Simulation summary

r2SCAN meta-GGA run on a-In₂O₃, O atom (bonded to 4 In; 3.35 Å from the defect) at an O vacancy (charge 0; the missing O was bonded to 4 In; nearest metals In at 1.7 Å, In at 2.0 Å, In at 2.3 Å, In at 2.7 Å and In at 3.4 Å) (remark: such values missed their lab check; a learned potential made the glass) finished: ¹⁷O quadrupole coupling constant (C_Q) = -0.93 MHz, ηQ = 0.83
RPBE on rescaled r2SCAN geometries run on CuAl2 in I4/mcm, free-standing 4.8 nm thick (110) film, 45 atomic layers, both faces Al-terminated and cut 1.35 Å above the next Al layer finished: g(EF), electronic density of states per atom at the Fermi level = 0.351 states/(eV atom)
LAK on r2SCAN geometries run on Mn-substituted 4H-SiC (P63mc, 6.25% of C atoms replaced, dopant density 3.0×10²¹ cm⁻³), periodic dopant array (neutral), hexagonal site, first shell 4 Si, lattice not relaxed for doping (undoped r2SCAN), Cs point group at the site, without SOC (remark: not checked against measurements; another form is close in energy, and other methods may prefer it) finished: shift of the lowest majority-spin VBM-derived level upon doping = -0.270 eV, weight of the valence band maximum (VBM) state in its lowest split level, majority spin = 29 %, ΔE_VBM (doped − undoped, 2nd-lowest sublevel, maj. spin) = -0.184 eV, spectral weight of the next-to-lowest majority-spin level formed by the splitting of the top of the valence band = 37 %, doping-induced shift of the third-lowest level of the split top of the valence band, majority-spin = 0.552 eV, share of spectral weight in the third-lowest sublevel of the split VBM, majority spin = 9 %
HSE06 on r2SCAN geometries run on non-crystalline In–Ga–Zn oxide with [In]:[Ga]:[Zn] = 3:2:1, Zn atom (bonded to 5 O at 2.00 to 2.12 Å), sample 4, generated by quenching, no defect introduced (remark: such values missed their lab check; a learned potential made the glass; the sign means little, as η is near 1) finished: C_Q(⁶⁷Zn) = 14.0 MHz